When Mn₄LaCa₃O₁₂ (Pm) is calculated with r²SCAN+U, the theoretical band-gap energy is 0.00 eV. We ran DFT-HSE06 on NbTi₂ScN₄ (P2/m) and found that its theoretical band-gap energy is 0.00 eV. We ran DFT-r2SCAN on Mg₆ScY₅ (Cmmm) and found that its theoretical band-gap energy is 0.00 eV. We ran DFT-r2SCAN on Al₄Au₃PdY₂ (P4̄m2) and found that its theoretical band-gap energy is 0.00 eV. We ran DFT-HSE06 on YbK₆Br₈ (Fm3̄m) and found that its theoretical band-gap energy is 2.78 eV. We ran DFT-HSE06 on PbZnMgAs₂ (P3m1) and found that its theoretical band-gap energy is 0.35 eV. When Na₃VSi₄O₁₁·H₂O (P1̄) is calculated with DFT-HSE06, the theoretical band-gap energy is 3.40 eV. We ran DFT-HSE06 on InSc₂KS₄ (P6̄m2) and found that its theoretical band-gap energy is 1.84 eV. When Tb2ErN3 (P-3m1) is calculated with DFT-HSE06 (remark: 4f levels left out), the theoretical band-gap energy is 0.83 eV. When Pd₃Rb₄Br₁₀ (I4/mmm) is calculated with DFT-HSE06, the theoretical band-gap energy is 0.64 eV. When PuNp₂K₃Se₆ (C2/m) is calculated with DFT-HSE06, the theoretical band-gap energy is 1.68 eV. When PaNiCsS₃ (P2₁/m) is calculated with DFT-HSE06, the theoretical band-gap energy is 1.07 eV.